orthorhombic hafnium(IV) oxide [Pca21], zirconium-fluorine pair (Zr_Hf–F_O), charge 0, spin 1/2, on the O site with 3 Hf at a mean 2.10 Å, about C1 symmetry, nucleus: O with 3 Hf at 2.13 to 2.18 Å and 1 Zr at 2.19 Å, 2.19 Å from the atom with the most spin / DD-PBE0 on HSE06 geometries (remark: the electron may be partly the host's own) / ¹⁷O A_iso -2.48 MHz / ¹⁷O dipolar hyperfine coupling T (A∥ = a_iso + 2T) -6.54 MHz / ¹⁷O nuclear quadrupole coupling e²Qq/h 0.75 MHz / Voronoi atomic spin population ρ 0.078 electrons
α-Al2O3 [R-3c], Mo on Al's site, charge +1, spin 1, about C1 symmetry, nucleus: O with 3 Al at 1.85 to 2.01 Å and 1 Mo at 1.99 Å, 1.99 Å from the atom with the most spin / PBEsol on HSE06 geometries / ¹⁷O A_iso 0.90 MHz / ¹⁷O dipolar hyperfine coupling T (A∥ = a_iso + 2T) 3.33 MHz / ¹⁷O nuclear quadrupole coupling e²Qq/h 1.91 MHz / Voronoi atomic spin population ρ 0.104 electrons
monoclinic ZrO2 [P21/c], C on O's site next to Ti on Zr's site, charge +1, spin 1/2, on the O site with 3 Zr at a mean 2.09 Å, about C1 symmetry, nucleus: O with 2 Zr at 2.01 to 2.03 Å and 1 Ti at 2.28 Å, 2.61 Å from the atom with the most spin / HSE06 hybrid DFT (remark: this charge is never the stable one) / ¹⁷O A_iso -9.97 MHz / ¹⁷O dipolar hyperfine coupling T (A∥ = a_iso + 2T) -4.85 MHz / ¹⁷O nuclear quadrupole coupling e²Qq/h -0.51 MHz / asymmetry parameter of the electric-field-gradient (EFG) tensor 0.86 / Voronoi atomic spin population ρ 0.035 electrons / s-projected spin magnetization within the atom's PAW sphere 0.001 electrons
rutile GeO2 [P42/mnm], N on O's site next to N on O's site, charge -1, spin 1/2, about C1 symmetry, nucleus: O with 3 Ge at 1.87 to 1.93 Å, 2.68 Å from the atom with the most spin / DD-PBE0 on HSE06 geometries / ¹⁷O A_iso -7.34 MHz / ¹⁷O dipolar hyperfine coupling T (A∥ = a_iso + 2T) -3.43 MHz / ¹⁷O nuclear quadrupole coupling e²Qq/h 7.78 MHz / Voronoi atomic spin population ρ 0.018 electrons
cubic yttrium sesquioxide [Ia-3], vacancy-zirconium pair (V_O–Zr_Y), charge 0, spin 1/2, on the Y site with 6 O at a mean 2.28 Å, about C1 symmetry, nucleus: O with 4 Y at 2.26 to 2.31 Å, 5.73 Å from the atom with the most spin / HSE06 hybrid DFT / ¹⁷O A_iso -7.77 MHz / ¹⁷O dipolar hyperfine coupling T (A∥ = a_iso + 2T) -1.41 MHz / ¹⁷O nuclear quadrupole coupling e²Qq/h -0.77 MHz / asymmetry parameter of the electric-field-gradient (EFG) tensor 0.46 / Voronoi atomic spin population ρ 0.028 electrons / s-projected spin magnetization within the atom's PAW sphere 0.001 electrons
ordered Hf0.5Zr0.5O2 [Pc], vacancy-gallium pair (V_O–Ga_Hf), polar orthorhombic phase, Hf and Zr in alternate (001) planes, charge 0, spin 1/2, on the O site with 2 Hf and 1 Zr at a mean 2.11 Å, about C1 symmetry, nucleus: O with 1 Hf at 2.03 Å and 2 Zr at 2.04 to 2.13 Å, 2.75 Å from the atom with the most spin / r2SCAN on HSE06 geometries (remark: this charge is never the stable one; in a test radical the isotropic part was over 25% off the all-electron value) / ¹⁷O A_iso -25.3 MHz / ¹⁷O dipolar hyperfine coupling T (A∥ = a_iso + 2T) -3.69 MHz
beta-gallium sesquioxide [C2/m], zirconium-zinc pair (Zr_Ga–Zn_Ga), charge +1, spin 1/2, on the Ga site with 4 O at a mean 1.84 Å and the Ga site with 6 O at a mean 2.00 Å, about C1 symmetry, nucleus: O with 3 Ga at 1.87 to 2.03 Å, 2.38 Å from the atom with the most spin / HSE06 hybrid DFT / ¹⁷O A_iso -55.6 MHz / ¹⁷O dipolar hyperfine coupling T (A∥ = a_iso + 2T) -42.8 MHz / ¹⁷O nuclear quadrupole coupling e²Qq/h 0.92 MHz / asymmetry parameter of the electric-field-gradient (EFG) tensor 0.07 / Voronoi atomic spin population ρ 0.254 electrons / s-projected spin magnetization within the atom's PAW sphere 0.009 electrons
zircon (ZrSiO4), nitrogen-lanthanum pair (N_O–La_Zr), charge 0, spin 1, about Cs symmetry, nucleus: O with 1 Si at 1.63 Å and 2 Zr at 2.15 to 2.30 Å, 2.59 Å from the atom with the most spin, mean of 2 alike / DD-PBE0 on HSE06 geometries (remark: the ground state is unsure) / ¹⁷O A_iso -8.67 MHz / ¹⁷O dipolar hyperfine coupling T (A∥ = a_iso + 2T) -5.96 MHz / ¹⁷O nuclear quadrupole coupling e²Qq/h -2.42 MHz / Voronoi atomic spin population ρ 0.064 electrons
hexagonal lanthanum sesquioxide [P-3m1], vacancy-zirconium pair (V_O–Zr_La), charge -2, spin 3/2, on the O site with 4 La at a mean 2.39 Å, about C3v symmetry, nucleus: O with 1 Zr at 2.06 Å and 3 La at 2.41 to 2.61 Å, 2.61 Å from the atom with the most spin, mean of 3 alike / HSE06 hybrid DFT / ¹⁷O A_iso -1.68 MHz / ¹⁷O dipolar hyperfine coupling T (A∥ = a_iso + 2T) 1.24 MHz / ¹⁷O nuclear quadrupole coupling e²Qq/h -1.27 MHz / asymmetry parameter of the electric-field-gradient (EFG) tensor 0.80 / Voronoi atomic spin population ρ 0.113 electrons / s-projected spin magnetization within the atom's PAW sphere 0.001 electrons
α-quartz silicon(IV) oxide, lithium-zirconium pair (Li_i–Zr_Si), charge 0, spin 1/2, about C2 symmetry, nucleus: O with 2 Si at 1.61 Å, 3.39 Å from the atom with the most spin, mean of 2 alike / DD-PBE0 on HSE06 geometries / ¹⁷O A_iso -14.8 MHz / ¹⁷O dipolar hyperfine coupling T (A∥ = a_iso + 2T) -1.03 MHz / ¹⁷O nuclear quadrupole coupling e²Qq/h -5.61 MHz / Voronoi atomic spin population ρ 0.025 electrons